Computed values

RuSb3 (Im-3) by r2SCAN (remark: the magnetic order is undecided) -> magnetic moment 0.03 μB per atom
ZnB28N28 (#150) by r2SCAN+D4 -> magnetic moment 0.00 μB per atom
Al2Zn2O5 (#4) by r2SCAN -> magnetic moment 0.00 μB per atom
PbPoF6 (#225) by r2SCAN+rVV10 -> magnetic moment 0.00 μB per atom
purple plague (Al2Au) by PBEsol -> magnetic moment 0.00 μB per atom
SrBrCl (#129) by PBEsol -> magnetic moment 0.00 μB per atom
In2PdCa (#63) by r2SCAN -> magnetic moment 0.00 μB per atom
ZnAc2O4 (#139) by HSE06 -> magnetic moment 0.00 μB per atom
AlRbSiTe4 (#15) by r2SCAN+rVV10 -> magnetic moment 0.00 μB per atom
Ca4Mg3H14 (P-62m) by r2SCAN+rVV10 -> magnetic moment 0.00 μB per atom
Ca3TeBr4 (#164) by r2SCAN+D3 -> magnetic moment 0.00 μB per atom
CsBr2Cl (#31) by r2SCAN+rVV10 -> magnetic moment 0.00 μB per atom
ZnLa2Si3O10 (#2) by r2SCAN -> magnetic moment 0.00 μB per atom
CuZrGeP (#129) by r2SCAN -> magnetic moment 0.00 μB per atom
Ta2B2O11C2 (#8) by PBE -> magnetic moment 0.00 μB per atom
PtPdLi2 (#44) by r2SCAN -> magnetic moment 0.00 μB per atom
Ta2CdMg3O9 (#143) by r2SCAN+rVV10 -> magnetic moment 0.00 μB per atom
half-Heusler AuLiSb by PBE -> magnetic moment 0.00 μB per atom
GaBa2Ge3 (#187) by r2SCAN -> magnetic moment 0.00 μB per atom
Rb2P2S6 (Immm) by r2SCAN+rVV10 -> magnetic moment 0.00 μB per atom
CaB2S4 (I-4) by r2SCAN+rVV10 -> magnetic moment 0.00 μB per atom
hexagonal BiNa3 (#194) by r2SCAN -> magnetic moment 0.00 μB per atom
AgK2SbBr6 (#225) by r2SCAN+rVV10 -> magnetic moment 0.00 μB per atom
AuPd3Sc (#65) by PBEsol -> magnetic moment 0.00 μB per atom